Simulation summary

[TPSS] V2Cu (space group Fmmm), (001) biaxial strain, ε = +2.4%: ⟨v_F⟩ = 3.245 10⁵ m/s
[TPSS] L12 TiPt3 (space group Pm-3m), +1% uniaxial strain along [001]: ⟨v_F⟩ = 2.400 10⁵ m/s, strain-induced change in total energy = 0.919 meV atom⁻¹, σ (uniaxial, tension positive) = 2.244 GPa
[DFT (PBEsol)] L12 Fe3Pt (space group Pm-3m), UUD spin structure: ⟨v_F⟩ = 2.044 10⁵ m/s, largest local spin magnetic moment μ_spin = 2.375 μ_B; vs observed: Fe3Pt (Cu3Au type, Pm-3m): ordered moment 2.7 μB (for Fe, 4.2 K, atomically ordered)
[DFT (PBEsol)] SrIn2 (space group P6/mmm): ⟨v_F⟩ = 7.899 10⁵ m/s, Hill-averaged shear modulus G_H = 23.67 GPa, aggregate Young's modulus Y (VRH) = 58.22 GPa, elastic stiffness coefficient c11 = 82.30 GPa, elastic stiffness coefficient c12 = 24.25 GPa, elastic stiffness coefficient c13 = 26.65 GPa
[MS2] PdCd (space group Pm-3m) (remark: doubtful): ⟨v_F⟩ = 7.957 10⁵ m/s
[DFT-LDA] TaW2Cu (space group Fm-3m) (remark: doubtful): ⟨v_F⟩ = 2.546 10⁵ m/s
[DFT (PBEsol)] AuCu3-type PuPt3: ⟨v_F⟩ = 0.902 10⁵ m/s
[TM] L12 UAl3 (remark: not the ground state; doubtful): ⟨v_F⟩ = 2.514 10⁵ m/s